Simulation summary

## sinoite (Si$_2$N$_2$O), N-on-O antisite (N$_{O}$), most favourable atomic arrangement for each defect charge
r2SCAN results
remark: not checked against measurements
(0/−) level relative to the valence band maximum: 1.49 eV
d(E$_T$ − E$_V$)/dp, 0/-1 level: 10 meV/GPa
pressure coefficient of the depth of the (0/-1) charge transition level below the conduction band edge: 56 meV/GPa